We ran r²SCAN-D4/SMD//B3LYP-D4 with 12 explicit outer waters on the aqueous equilibrium [Zr(C6H6O7)(H2O)5]²⁺ ⇌ [Zr(C6H5O7)(H2O)5]⁺ + H⁺ (ligand, in any protonation state: citrate) (remark: the same calculation in ωB97M-V/SMD missed its lab check; the method's mean absolute error on like measurements is 2.6 log units) and found that its pKa (25 °C) is -2.4.
We ran r²SCAN-D4/SMD//B3LYP-D4 with 12 explicit outer waters on the aqueous equilibrium [Hg(C2HO4)(H2O)5]⁺ ⇌ [Hg(C2O4)(H2O)3] + 2 H2O + H⁺ (ligand, in any protonation state: oxalate) (remark: the same calculation in ωB97M-V/SMD missed its lab check; the method's mean absolute error on like measurements is 2.6 log units) and found that its pKa (25 °C) is -1.4.